RPBE gives Li on Co's site in hcp Co in P63/mmc a local magnetic moment on the solute atom of 0.0 μB and a defect-induced magnetic moment change ΔM of -1.9 μB.